Simulation summary

formula; symmetry; case; experiment; functional; remark; result
rock-salt CdS; Fm3̄m; +1.2% (111) biaxial strain; unstrained CdS (P63mc): band gap = 2.4 eV (295 K); TPSS; -; theoretical band gap 0.47 eV
Sc₂Pt₆B; Fm3̄m; -; -; WC; doubtful: the average over energy may be far from the value at the Fermi level itself, and can even change the other way; density of states within about 0.2 eV of the Fermi level 0.717 states/eV per atom
Cu₂ZnSnSe₄; I4̄2m; [110], [001] shear strain component = +6.75%; -; PET-OMat-S (machine-learned potential); -; "energy relative to the unstrained cell 11.33 meV/atom; shear stress 2.236 GPa"
ZnSbAs; P3m1; -4.5% (0001) biaxial strain; -; optPBE-vdW; -; "density of states within about 0.2 eV of the Fermi level 0.363 states/eV per atom; mean Fermi velocity 9.493 10⁵ m/s; energy relative to the unstrained cell 27.73 meV/atom; mean in-plane stress, positive in tension -4.486 GPa"